Crystal & Symmetry & Method & Formation energy [eV per atom] \\
\hline
V₂P & Pmmn & DFT (PBEsol) & -0.84 \\
TlMnO₃ & R3̄ & r2SCAN+U & -1.41 \\
SrAl₂Se₄ & I422 & HSEsol & -1.43 \\
Hf₃NiSi₃ & C2/m & r2SCAN meta-GGA & -0.89 \\